1. VWRhPt [Pmmm, #47]: GAM frequency of the lowest Γ-point optical mode (negative values denote imaginary frequencies) 137.4 1/cm
2. In6AlAs6Bi [R3m, #160]: PET-MAD-S 1.6 (machine-learned potential) frequency of the lowest Γ-point optical mode (negative values denote imaginary frequencies) 21.23 1/cm
3. LaSi2TaO8 [I-4]: PET-OMAD-S (machine-learned potential) frequency of the lowest Γ-point optical mode (negative values denote imaginary frequencies) 48.38 1/cm
4. LaMg6In2 [P4/mmm, #123]: vdW-DF3-opt2 frequency of the lowest Γ-point optical mode (negative values denote imaginary frequencies) 57.78 1/cm